Sc2TiNbGe2 (space group P-4m2) (+3% biaxial strain in the (001) plane, other dimensions held) was studied in r²SCAN, where its mean distance to the nearest neighbour equals 2.830 Å, its shortest distance from Sc to its first shell of neighbours equals 2.906 Å and its longest distance from Sc to its first shell of neighbours equals 2.908 Å.
Fe13 Ge3 (space group No. 221) (+3% strain along [111], no Poisson relaxation) was studied in GGA-PBEsol, where its density of states within about 0.4 eV of the Fermi level equals 0.944 states/eV per atom, its spin polarisation near the Fermi level equals -11.14 %, its largest spin moment on one atom equals 2.505 μB and its uniaxial stress, positive in tension equals 9.903 GPa.
Within HSE, Cu2 O2 Sn1 Te1 (space group No. 44) (remark: doubtful: it includes the strain energy of another functional's geometry) is found to have a formation energy of -0.35 eV/atom.
Ag3 Cu3 Ti2 (space group No. 25) was studied in MACE-MPA-0 (machine-learned potential), where its volume equals 15.3 Å³/atom.
ZnAl4As4S (space group R3m) (-2.4% biaxial strain in the (0001) plane) was studied in HSE, where its electron effective mass equals 0.33 m_e.
Ag1 Al5 Ir1 Y1 (space group No. 12) (under uniaxial strain of -2% in the [010] direction) was studied in HSE, where its calculated band gap equals 0.00 eV.
ilmenite-type ZnSnO$_{3}$ (space group No. 148) (under uniaxial strain of -2% in the [0001] direction) was studied in GGA-PBEsol, where its hole mass (harmonic mean over directions) equals 2.692 m_e, its energy relative to the unstrained cell equals 2.552 meV/atom and its uniaxial stress, positive in tension equals -3.372 GPa.
Within GGA-PBEsol, Ca2Ta2O7 (space group P21) is found to have a static dielectric constant of 31.1. As measured, Ca2Ta2O7 (monoclinic weberite polytype) has a static permittivity of 22.6 (ceramic, microwave frequency, corrected for porosity).
Within PET-OMat-S (machine-learned potential), Ag2 Al4 Cu1 Ir1 (space group No. 156) (+1.5% (0001) biaxial strain) is found to have an energy relative to the unstrained cell of 4.962 meV/atom and a mean in-plane stress, positive in tension of 3.230 GPa.
Bi2 Mg1 Te4 (space group No. 166) was studied in PET-MAD-S 1.6+D3(BJ) (machine-learned potential), where its shear modulus (Hill average) equals 19.66 GPa, its Young's modulus (Hill average) equals 49.11 GPa, its elastic constant C11 equals 65.94 GPa, its elastic constant C12 equals 20.82 GPa, its elastic constant C13 equals 19.78 GPa and its elastic constant C33 equals 45.39 GPa.
Ag1 Al2 Au1 O4 (space group No. 5) was studied in MACE-MPA-0+D3(BJ) (machine-learned potential), where its volume equals 16.4 Å³/atom.
ordered In$_{0.5}$Al$_{0.5}$S (space group No. 15) was studied in GGA-PBEsol, where its volume equals 23.2 Å³/atom.
Ac1 Ba2 Br2 La1 O4 (space group No. 38) (with the lattice vectors of Ba$_{2}$LaAcO$_{4}$I$_{2}$) was studied in TASK, where its calculated smallest direct gap equals 5.522 eV.
Within r²SCAN, ordered Mg$_{0.25}$Zn$_{0.75}$Pd (space group No. 123) is found to have a bulk modulus of 144 GPa.
Ge1 Mg1 O5 Sc2 (space group No. 156) was studied in HSE, where its calculated band gap equals 3.13 eV.
Co3 Ir1 P4 Ti4 (space group No. 215) was studied in r²SCAN, where its onset of strong absorption (10 per μm) equals 2.209 eV, its reflectance at 589 nm equals 49.02 %, its refractive index at 589 nm equals 5.660, its refractive index at 193 nm equals 2.024 and its extinction coefficient at 193 nm equals 2.083.